First-principles data

At the DFT (r2SCAN) level, CaFe2O4-type SrY2O4 shows a heat of formation of -3.63 eV/atom.
According to r2SCAN+rVV10, the cesium silver telluride CsAg2Te3 (P21/m, no. 11) has a heat of formation of -0.40 eV/atom.
At the DFT (r2SCAN) level, the sodium copper niobium sulfide NaCu2NbS4 (Ama2, no. 40) shows a heat of formation of -0.90 eV/atom.
According to optB86b-vdW, intermetallic CaY (R-3m, no. 166) has a heat of formation of 0.05 eV/atom.
At the DFT (r2SCAN) level, Gd2Mn2Si2C (C2/m, no. 12) shows a heat of formation of -0.60 eV/atom.
According to hybrid DFT (HSE06), the yttrium titanium tin oxide Y4Ti3SnO14 (R-3m, no. 166) has a heat of formation of -3.29 eV/atom.
According to DFT (r2SCAN), intermetallic BaPd5Sn3 (Cmcm, no. 63) has a heat of formation of -0.64 eV/atom.
At the DFT (r2SCAN) level, the lanthanum tin oxide La2SnO (P4/nmm, no. 129) shows a heat of formation of -2.08 eV/atom.
At the DFT (r2SCAN) level, Pb2OF2 (P42/nmc) shows a heat of formation of -2.05 eV/atom.
According to r2SCANh, SrZnB2O5 (C2, no. 5) has a heat of formation of -2.64 eV/atom.
At the DFT (r2SCAN) level, In5Se5Br (Pmn21, no. 31) shows a heat of formation of -0.70 eV/atom.
At the r2SCAN+rVV10 level, intermetallic SrCaMg (P4/nmm, no. 129) shows a heat of formation of -0.04 eV/atom.
According to DFT (LDA), the yttrium nitride Y5N4 (P-3m1, no. 164) has a heat of formation of -1.82 eV/atom.
At the DFT (r2SCAN) level, the sodium arsenide NaAs (P21/c, no. 14) shows a heat of formation of -0.52 eV/atom. In experiments on NaAs (P212121), the formation enthalpy is -96.2 kJ/mol (single crystal, 298.15 K).
At the hybrid DFT (HSE06) level, SrTiTeO6 (P312, no. 149) shows a heat of formation of -2.32 eV/atom.
According to DFT (r2SCAN), intermetallic Ag3Au4 (Immm, no. 71) has a heat of formation of -0.07 eV/atom.
According to revTPSS, Y2In (P63/mmc) has a heat of formation of -0.45 eV/atom.
According to DFT (r2SCAN), intermetallic Mn2Ga3 (P-3m1, no. 164) has a heat of formation of -0.15 eV/atom.
According to DFT (r2SCAN), Hf2PbC (P63/mmc) has a heat of formation of -0.73 eV/atom.
At the r2SCAN+rVV10 level, the yttrium indium oxide Y6In2O (Fm-3m, no. 225) shows a heat of formation of -1.01 eV/atom.
According to DFT (r2SCAN), alpha-TiCr2 has a heat of formation of 0.08 eV/atom.
At the DFT (r2SCAN) level, the scandium ruthenium boride Sc3RuB7 (Cmcm, no. 63) shows a heat of formation of -0.84 eV/atom.
At the DFT (LDA) level, Rb3Ga2As2 (Immm) shows a heat of formation of -0.42 eV/atom.
At the DFT (r2SCAN) level, the erbium copper sulfide Er2CuS (Cmcm, no. 63) shows a heat of formation of -1.29 eV/atom.
According to DFT (r2SCAN), the sodium vanadium oxide Na3V4O12 (P1, no. 1) has a heat of formation of -2.34 eV/atom.
At the r2SCAN+rVV10 level, the neodymium antimonide Nd4Sb3 (I-43d, no. 220) shows a heat of formation of -1.27 eV/atom.
According to DFT (r2SCAN), the scandium platinum germanide ScPtGe (Pnma, no. 62) has a heat of formation of -1.15 eV/atom.
According to DFT (r2SCAN), SrZnCl4 (I41/a) has a heat of formation of -2.12 eV/atom.
According to r2SCAN+rVV10, intermetallic BaPd2Bi (Pmmn, no. 59) has a heat of formation of -0.67 eV/atom.
At the r2SCAN+rVV10 level, Cd4BeIn2Te8 (I-4m2) shows a heat of formation of -0.46 eV/atom.
According to DFT (r2SCAN), the calcium tungsten oxide Ca3WO6 (P21/c, no. 14) has a heat of formation of -3.07 eV/atom. In experiments on Ca3WO6 (P21/c), the formation enthalpy is -2933 kJ/mol (298 K).
According to r2SCAN+rVV10, the magnesium cadmium oxide Mg2CdO3 (I4/mmm, no. 139) has a heat of formation of -2.33 eV/atom.